Computed values

At the RPBE//r²SCAN+rVV10 level, the reaction Ru(chd)(CO)2* + H2 → RuH(CO)2(chd·H)* (and then RuC8H10O2 leaves to the gas) on TiN(111), with a full layer of O in the places of the next N, and H on one O in three, carrying the product of Ru(chd)(CO)3 → Ru(chd)(CO)2* + CO (0.93 nm² cell) (remark: not checked against measurements) shows a reaction energy from the separated reactants to the adsorbed products of -0.60 eV, a ΔE_rxn (separated reactants → separated products) of -0.78 eV and an E_des of the gaseous product of -0.18 eV. At the transition-state theory on optB88-vdW//r²SCAN+rVV10 level, the reaction [C6H5N]H* + Ru(EtCp)2 → [C6H5N]Ru(EtCp)* + EtCpH (Ru(EtCp)2 = bis(ethylcyclopentadienyl)ruthenium) at a full inhibitor layer of aniline (bound by aniline → C6H6N* + H*; 1.7 per nm²) on adsorbate-free amorphous HfO₂ (1.19 nm² cell, gas at 10 Pa) (remark: not checked against measurements; crowded by its periodic images; one patch of a glass that a learned potential made; with estimated vibrations) shows a log10(r_net / s⁻¹) per site at 150 °C, competing reactions neglected of -24.4, a log10(r_net / s⁻¹) per site at 250 °C, competing reactions neglected of -19.8 and a log10(r_net / s⁻¹) per site at 350 °C, competing reactions neglected of -16.7. According to HSE06-D3(BJ)//r²SCAN+rVV10, the reaction O-H* + Cu(hfac)2 → O-Cu(hfac)* + Hhfac (Cu(hfac)2 = bis(hexafluoroacetylacetonato)copper) on a-SiO₂ slab with 4.1 surface OH per nm² (2.90 nm² cell) (remark: r2SCAN+rVV10 missed its lab check on barriers; one patch of a glass that a learned potential made; the slab has a lower form) has an energy barrier with respect to the adsorbed state of 0.93 eV and a transition-state energy referenced to the reactants at infinite separation of -0.34 eV. According to optB88-vdW//r²SCAN+rVV10, the reaction Ru(tmm)(CO)3 → Ru(tmm)(CO)2* + CO* (Ru(tmm)(CO)3 = tricarbonyl(trimethylenemethane)ruthenium) at a full inhibitor layer of acetone (bound by acetone → C3H5O* + ½ H2; 4.4 per nm²), less one molecule per cell, on bare (0001) face of ruthenium (1.57 nm² cell) (remark: not checked against measurements; the inhibitors move aside, over an unknown barrier) has a reaction energy from the separated reactants to the adsorbed products of -1.63 eV. According to transition-state theory on rev-vdW-DF2//r²SCAN+rVV10, the reaction Hf(MeCp)2Me2 → C14H19Hf* + H* (by C-H scission; Hf(MeCp)2Me2 = dimethylbis(methylcyclopentadienyl)hafnium) at a full inhibitor layer of acetic acid (bound by AcOH → C2H3O2* + ½ H2; 7.4 per nm²), less one molecule per cell, on bare (110) face of tungsten (1.48 nm² cell, gas at 10 Pa) (remark: not checked against measurements; a product has no bond to the surface, and might desorb; assumes that the H is carried off; its electronic state is in doubt; with estimated vibrations) has a log10(r_net / s⁻¹) per site at 150 °C, competing reactions neglected of -27.3, a log10(r_net / s⁻¹) per site at 250 °C, competing reactions neglected of -22.7 and a log10(r_net / s⁻¹) per site at 350 °C, competing reactions neglected of -19.5.